DFT results

When a near-interface O vacancy with 2 N substituted for 2 O beside it, for amorphous Al<sub>2</sub>O<sub>3</sub> on amorphous InGaZnO<sub>4</sub> (within non-crystalline InGaZnO<sub>4</sub>, 1.5 Å from interface no. 1) is calculated with TASK (remark: one site in one model; a metastable level in HSE06; the glass itself may hold the carrier; the same calculation in HSE06 missed its lab check), the thermodynamic transition level ε(+2/+1) relative to the valence band maximum of amorphous InGaZnO<sub>4</sub> is 2.01 eV and the thermodynamic transition level ε(+1/0) relative to the valence band maximum of amorphous InGaZnO<sub>4</sub> is 0.81 eV.
When W on Ga's site with added H near the interface of amorphous SiO<sub>2</sub> on amorphous InGaZnO<sub>4</sub> (model 2) (within non-crystalline InGaZnO<sub>4</sub>, 2.5 Å from interface no. 1) is calculated with TASK (remark: one site in one model; the glass itself may hold the carrier; the passivant doesn't stay bonded at the defect; includes a wider rearrangement of the stack; its depth differs with its charge; the same calculation in HSE06 missed its lab check), the thermodynamic transition level ε(+1/0) relative to the valence band maximum of amorphous InGaZnO<sub>4</sub> is 2.22 eV.